Simulation summary

Nb (#229), cleavage fracture along a (110) sheet of H_i defects, hydrogen sheet concentration 3.24/nm², equivalent to 1 in every 4 primitive planar cells, neutral supercell, split at an interlayer distance of 2.34 Å | RPBE on rescaled r²SCAN geometries | E_seg per H atom (bulk → relaxed cleavage surface, negative values weaken cohesion) -0.52 eV | change in relaxed work of separation ΔW_sep/W_sep,0 relative to the pure crystal -6.8 %
Ir (#225), cleavage fracture along a (100) sheet of H_i defects, 13.54 H atoms/nm² (1 per primitive in-plane cell), charge-neutral supercell, cleaved between atomic layers 1.92 Å apart | PBEsol on rescaled r²SCAN geometries | E_seg per H atom (bulk → relaxed cleavage surface, negative values weaken cohesion) -1.86 eV | change in relaxed work of separation ΔW_sep/W_sep,0 relative to the pure crystal -60.9 %
HfO₂ (#14), cleavage fracture along a (1̄11) sheet of H_i defects, monoclinic baddeleyite setting a < b < c with β = 100°, coverage 4.57 H nm⁻² = 2 per 1×1 in-plane cell, no net charge, cut through a 0.67 Å interplanar gap, both surfaces O-terminated | DFT-r2SCAN (remark: not checked against measurements) | E_seg per H atom (bulk → relaxed cleavage surface, negative values weaken cohesion) -0.93 eV | change in relaxed work of separation ΔW_sep/W_sep,0 relative to the pure crystal -26.6 % | ideal work of separation to form two relaxed surfaces 1.88 J/m2